DFT results

Ru (0001), bare, 1,2,4-triazole adsorbed, 1.01 nm² supercell, gas pressure 10 Pa
functional: transition-state theory on r²SCAN+rVV10
log10 θeq of the intact molecule at 250 °C, neglecting reactions: 0.0

clean TiN(100) surface, WF6 adsorbed on a full inhibitor layer of butanethiol (bound by BuSH → C4H9S* + ½ H2; 5.6 per nm²), 1.78 nm² supercell, gas pressure 10 Pa
functional: transition-state theory on rev-vdW-DF2//r²SCAN+rVV10
remark: not checked against measurements; its electronic state is in doubt; the reference layer relaxed to a lower form; with estimated vibrations
log10 θeq of the intact molecule at 400 °C, neglecting reactions: -9.4